Calculated properties

DFT (PBEsol) gives orthorhombic Cs2AgInBr3Cl3 (Cmmm) a highest zone-centre vibration of the computed cell of 291.8 cm⁻¹ and an energy relative to the Fmm2 order of 36.46 meV/atom.
DFT (PBEsol) predicts that rhombohedral Bi (R-3m) has a highest zone-centre vibration of the computed cell of 97.40 cm⁻¹.